Crystal, Case, Functional, Remark, Desorption energy of the etching product [eV]
MnCl2(10-14), "reaction MnI2* → Mn vacancy + MnI2(g) at a top Mn atom (originally bonded to 5 Cl), 1.58 nm² cell", r²SCAN+rVV10, not checked against measurements, 2.74
β-ZrF4(100) + 1 ZrF4 unit, "reaction Zr(PEt3)2* + 4 F* → ZrF4(PEt3)2(g) at the added Zr atom (originally bonded to 6 F), 1.54 nm² cell", r²SCAN+rVV10, not checked against measurements; a state may be metastable; crowded by its periodic images, 3.03
"α-Al2O3 (0001), clean surface", "reaction AlCl3(en)* + 3 H* (on O) → Al vacancy holding 3 H + AlCl3(en)(g) (en = ethylenediamine) at a top Al atom (originally bonded to 3 O), 1.37 nm² cell", RPBE//r²SCAN+rVV10, not checked against measurements; a state may be metastable, 1.79
β-ZrF4(100), "reaction Zr(OiPr)4* → Zr vacancy + Zr(OiPr)4(g) at a top Zr atom (originally bonded to 6 F), 1.54 nm² cell", RPBE//r²SCAN+rVV10, not checked against measurements; a state may be metastable, 0.37
anatase TiO2(101) after fluorination to 10.3 F nm⁻², "reaction Ti(NH3)* + 4 F* → Ti vacancy + TiF4(NH3)(g) at a top Ti atom (originally bonded to 4 O and 2 F), 1.16 nm² cell", ωB97M-V//r²SCAN+rVV10, not checked against measurements, 3.42
NiCl2(10-14) facet, "reaction Ni(NH2)2* → Ni vacancy + Ni(NH2)2(g) at a top Ni atom (originally bonded to 5 Cl), 1.44 nm² cell", rev-vdW-DF2//r²SCAN+rVV10, not checked against measurements; another spin state is close in energy; its electronic state is in doubt, 3.00
CoCl2(10-14) facet, "reaction Co(OH)2* → Co vacancy + Co(OH)2(g) at a top Co atom (originally bonded to 5 Cl), 1.49 nm² cell", ωB97M-V//r²SCAN+rVV10, not checked against measurements; a structure isn't fully relaxed, 4.08
HfF4 in amorphous form, "reaction HfH4* → Hf vacancy + HfH4(g) at a top Hf atom (originally bonded to 6 F), 1.39 nm² cell", r²SCAN+rVV10, not checked against measurements; includes a rearrangement of the surface; one site of one small amorphous model, 4.14